{"compound": "BaSiH6", "space_group": "C2/c", "method": "PBE", "calculated direct gap Eg^dir [eV]": 2.68}
{"compound": "Br6 Nb1 Te2", "space_group": "P-1", "method": "HSE06", "calculated direct gap Eg^dir [eV]": 1.58}
{"compound": "Al2 Pd1 S4", "space_group": "P42/mnm", "method": "HSE06", "calculated direct gap Eg^dir [eV]": 2.92}
{"compound": "K1 Mn2 O4", "space_group": "P-1", "method": "r2SCAN+U", "calculated direct gap Eg^dir [eV]": 0.97}